* Y5Au2Bi [I4/mcm, #140]: r²SCAN states at the Fermi level per eV per atom of its element (Y 4d) 1.01, states at the Fermi level per eV per atom of its element (Au 5d) 0.076, states at the Fermi level per eV per atom of its element (Bi 6s) 0.015, states at the Fermi level per eV per atom of its element (Bi 6p) 0.19
* Mg2Ag5In [Pbam, #55]: r²SCAN unscreened plasma energy of free electrons 7.50 eV, least unscreened plasma energy over polarisations 7.26 eV, lowest plasmon 8.36 eV, plasmonic quality −ε1/ε2 at 633 nm 1.1, sunlight absorbed by an opaque piece 18 %, daylight through a 10 nm film 26 %